| Formula | Space group | Functional | Energy above the rivals' mixture by the RPA [meV per atom] |
|---|---|---|---|
| HoB3 | Pmc21 | the RPA on the rivals' mixture (on r2SCAN's orbitals) | 43 |